compound & system & functional & nuclear quadrupole coupling constant (NQCC) of gallium-69 [MHz] & Voronoi atomic spin population ρ [electrons] \\
\hline
monoclinic Ga2O3 & In–Ca complex (In_{Ga}–Ca_{Ga}), charge 0, spin 1/2, on the Ga site with 6 O at a mean 2.00 Å and the Ga site with 6 O at a mean 2.00 Å, about C1 symmetry, nucleus: Ga with 6 O at 1.93 to 2.06 Å, 2.06 Å from the atom with the most spin & r2SCAN on HSE06 geometries & 13.8 & -0.006 \\